Calculated properties

compound & symmetry & case & measured & method & remark & result \\
\hline
orthorhombic Ta$_2$BaO$_6$ & Pbam, orthorhombic & - & Ta2BaO6 (hexagonal, P6/mmm): density 7.65 g/cm³ (experimental density); Ta2BaO6 (orthorhombic): band gap 4.1 eV; Ta2BaO6 (tetragonal, P4/mbm): band gap 3.8 eV & DFT-HSE06 & - & theoretical direct band gap 5.11 eV; theoretical energy gap including spin-orbit interaction 4.45 eV; calculated density 7.92 g/cm³; energy above the lowest-energy combination of other phases 7 meV atom⁻¹ \\
In2Si2O7 & C2/m & neutral O vacancy & - & DFT-r2SCAN & - & ΔM$_{tot}$ per vacancy 0.00 Bohr magnetons \\
cubic Cu$_3$Ho$_3$Sb$_4$ & I$\bar{4}$3d, cubic & (3 2 1)-oriented surface & - & DFT-r2SCAN & may be polar & surface energy γ 1.15 J/m^2 \\
cubic TiMg$_6$O$_8$ & Fm$\bar{3}$m, cubic & - & - & r2SCAN+U & - & G-modulus 109 GPa; Young modulus 262 GPa \\
MgCoSi2 & Cmcm & (110) surface, no spin & - & DFT-r2SCAN & - & electron work function 3.90 eV \\
FeCo3B4 & Pm & (012) surface & - & the study of adsorption in BEEF-vdW (on RPBE's structures) & - & standard deviation of the hydrogen adsorption energy over the BEEF-vdW ensemble 0.06 eV; BEEF-vdW ensemble standard deviation of the CO adsorption energy 0.13 eV; standard deviation of E$_{ads}$(H) − E$_{ads}$(CO) over the BEEF-vdW ensemble 0.13 eV \\
Sc2Ni5B4 & C2/m & - & - & DFT-r2SCAN & - & theoretical band gap E$_g$ 0.00 eV \\
Sc4IrIn3 & P4/mmm & - & - & DFT-PBEsol & - & G-modulus 41 GPa; Young modulus 107 GPa \\
monoclinic La$_6$As$_5$Se & C2/m, monoclinic & (1 0 $\bar{1}$)-oriented surface & - & DFT-PBEsol & - & electron work function 3.31 eV \\
tetragonal In$_2$Ir$_4$SrGe$_4$ & I$\bar{4}$2m, tetragonal & (2 1 1)-oriented surface & - & DFT-r2SCAN & may be polar & surface energy γ 1.40 J/m^2 \\
LaAgO2 & R-3m & - & - & DFT-r2SCAN & - & mean atomic volume 19.4 Å³ per atom \\
rocksalt InTe & - & (2 1 0)-oriented surface & - & r2SCAN+rVV10 & - & surface energy γ 0.45 J/m^2 \\
hexagonal Be$_2$Ru & P6$_3$/mmc, hexagonal & (0001)-oriented surface & - & DFT-r2SCAN & - & surface energy γ 2.44 J/m^2 \\
orthorhombic LaSe$_2$S & Cmcm, orthorhombic & - & - & r2SCAN+D4 & - & bulk modulus B$_0$ 51 GPa \\
triclinic Ga$_5$Hg$_4$CsSe$_{12}$ & P1, triclinic & (0 1 1)-oriented surface & - & r2SCAN+rVV10 & - & surface energy γ 0.47 J/m^2 \\
two-layer pseudowollastonite (CaSiO$_3$) & - & - & - & DD-r2SCANH & - & minimum direct energy gap less the fundamental gap with the dielectric-dependent hybrid DD-r²SCANH 0.04 eV \\
trirutile-type MgBi$_2$O$_6$ & - & - & optical gap 1.8 eV (diffuse reflectance) & r2SCAN+rVV10 & - & theoretical direct band gap 0.13 eV \\
LiAl12 & I4/mmm & (112) surface & - & DFT-r2SCAN & - & surface energy γ 0.82 J/m^2 \\
hexagonal Y$_4$SeS$_3$ & P6$_3$/mmc, hexagonal & - & - & DFT-r2SCAN & - & elongation ratio of the Wulff shape 1.1; particle flatness (Wulff model) 1; fractional area of the dominant set of symmetry-equivalent faces on the Wulff polyhedron 47 %; surface energy weighted by Wulff facet area fractions 0.94 J/m^2; energy of formation of a 5 nm nanocrystal -2.048 eV atom⁻¹; sphericity of the equilibrium crystal shape 0.95 \\
orthorhombic CdAsP & Pna2$_1$, orthorhombic & - & - & r2SCAN+rVV10 & - & mean atomic volume 24.9 Å³ per atom \\
Sc16Cu32Ga15P & Im-3m & - & - & DFT-r2SCAN & - & ΔH$_f$ -0.39 eV atom⁻¹ \\
Y2FeAl4Ge2 & I4/mmm & - & - & DFT-r2SCAN & - & elongation ratio of the Wulff shape 1; particle flatness (Wulff model) 1.48; fractional area of the dominant set of symmetry-equivalent faces on the Wulff polyhedron 40 %; surface energy weighted by Wulff facet area fractions 1.16 J/m^2; energy of formation of a 5 nm nanocrystal -0.404 eV atom⁻¹; sphericity of the equilibrium crystal shape 0.88 \\
orthorhombic NiVB & Cmcm, orthorhombic & (1 3 1)-oriented surface, spin-paired calculation & - & DFT-r2SCAN & - & surface energy γ 3.01 J/m^2 \\
trigonal Ga$_3$Sr$_3$SbSi$_2$O$_{14}$ & P321, trigonal & - & - & DFT-HSE06 & - & mean atomic volume 13.2 Å³ per atom \\
CrB-type VB & Cmcm & - & - & DFT-r2SCAN & - & G-modulus 247 GPa; Young modulus 577 GPa \\
tetragonal Ti$_2$Ba$_2$O$_5$ & P4/mmm, tetragonal & (0 0 1)-oriented surface & - & DFT-r2SCAN & - & surface energy γ 1.01 J/m^2 \\
trigonal Cd$_5$Te$_4$Se & P3m1, trigonal & point defect $\mathrm{V_{Cd}}$ (q = 0), cadmium chemical potential at its upper limit & - & r2SCAN+rVV10 & - & formation energy 2.61 eV \\
triclinic In$_2$SiS$_3$ & P$\bar{1}$, triclinic & - & - & G0W0@r2SCAN (with r2SCAN's spin-orbit coupling added) & - & theoretical minimum direct band gap (G0W0+SOC) 2.61 eV; theoretical ΔE$_g$ (direct minus fundamental, SOC-corrected G0W0) 0.22 eV \\
tetragonal Pt$_2$Ni & I4/mmm, tetragonal & - & - & DFT-r2SCAN & - & G-modulus 98 GPa; Young modulus 260 GPa \\
rhombohedral Zn$_6$Nb$_7$ & R$\bar{3}$m, rhombohedral & (10$\bar{1}$7)-oriented surface & - & DFT-r2SCAN & - & electron work function 3.73 eV \\
monoclinic SnZrF$_6$ & P2/c, monoclinic & - & - & DFT-r2SCAN & - & net spin moment 0.00 Bohr magnetons per atom \\
orthorhombic YF$_3$ & - & point defect $\mathrm{Mg_{i}}$ & - & the study of a defect (r2SCAN, against HSE06's band edges) & - & defect formation energy at mid-gap under the most favorable growth conditions -1.80 eV; ΔE$_f$ of the interstitial (E$_F$ at mid-gap, μ of the pure element) -1.80 eV \\